Calculated properties

[PBEsol ΔSCF on r2SCAN+rVV10 geometries] bare monoclinic HfO2(-111), surface Hf atom (bonded to 6 O, and to Cl of the adsorbate; 1.3 Å below the adsorbate-free surface's top heavy atom; one of 3 alike) beside reacted SiMe2Cl2 (split into C2H6ClSi (on Hf and O) and Cl (on Hf)), coverage 0.76 per nm² (remark: its lab check passed, but had no case like this; its calibration, in a metal, may not carry over; other products may be lower; less sure for a transition metal in a compound): Hf 4f7/2 core-level binding energy (CLBE, from the surface's pre-adsorption vacuum level, aligned to one measured peak) = 21.37 eV